DFT results

DD-PBE0 on HSE06 geometries run on 4H-SiC (P6_3mc), Cl–C complex (ClC–CSi), 4H polytype, charge 0, spin 1/2, on the hexagonal site of C and the quasi-cubic site of Si, about Cs symmetry, nucleus: Si with 3 C at 1.83 Å, 1 Cl at 2.51 Å and 2 Si at 2.64 to 2.65 Å, with the most spin (remark: the isotropic part lacks core polarization) finished: isotropic ²⁹Si hyperfine parameter A_iso = -121 MHz, A_dip(²⁹Si) (A∥ = A_iso + 2A_dip) = -44.7 MHz
PBEsol on HSE06 geometries run on diamond cubic Si (Fd-3m), As on Si's site next to S on Si's site, charge 0, spin 1/2, about Cs symmetry, nucleus: Si with 4 Si at 2.35 to 2.37 Å, 3.75 Å from the atom with the most spin, mean of 2 alike (remark: the cell is far too small for this state; the isotropic part lacks core polarization) finished: isotropic ²⁹Si hyperfine parameter A_iso = -15.1 MHz, A_dip(²⁹Si) (A∥ = A_iso + 2A_dip) = -0.69 MHz